compound	system	method	remark	solute binding energy at the most stable site relative to a substitutional site in bulk NiAl, negative if bound [eV]
Ta substituting for Ni at the coincidence interface of NiAl(110) with bcc Ta(110)	solute coverage 1 atom per 0.70 nm², 2:3 coincidence cell, 0° rotation, Ta strained 0.1% and 0.1%	DFT (r2SCAN)	not checked against measurements; an idealized interface, with no sites tried inside the Ta	-1.21